Computed values

Calculations on Si_Hf in a stack of (010)-oriented m-HfO2 between (001)-oriented TiN electrodes with an O excess of 3.7 nm⁻² (interface 1, m-HfO2 side, 3.6 Å from the electrode's surface plane, site bonded to 6 O, 9.4×10¹³ /cm²) with HSE06 (remark: one site in one model; includes a wider rearrangement of the stack; a hybrid's energy for a metal is a doubtful reference; not checked against measurements) yield a formation energy E_f with E_F set by the electrode (Si and hcp Hf references) of 2.76 eV.